Calculated properties

PaZrI₄ (protactinium zirconium iodide) (Cm)
functional: r2SCAN+rVV10
hole DOS mass mdh: 3.8 m_0
300 K effective density of valence-band states NV: 1.9e+20 per cm³
energy separation to the next valence band of the same spin: 0.02 eV

intermetallic Sr₄RhCuZn₂ (P6̄m2)
functional: r2SCAN+rVV10
shear modulus μ: 9.7 GPa
Young's modulus: 26.0 GPa
Poisson ratio (ν): 0.34
calculated density: 4.19 g cm⁻³
incompressibility K: 24.6 GPa
universal elastic anisotropy index: 1.6

SrPb₃Br₈ (strontium lead bromide) (R3̄m)
functional: r2SCAN+rVV10
V/N: 35.4 Å³/atom

TaWB (tantalum tungsten boride) (Cmcm)
functional: DFT-r2SCAN
R at λ = 450 nm: 50 %
R at λ = 550 nm: 51 %
R at λ = 633 nm: 53 %
R at λ = 650 nm: 53 %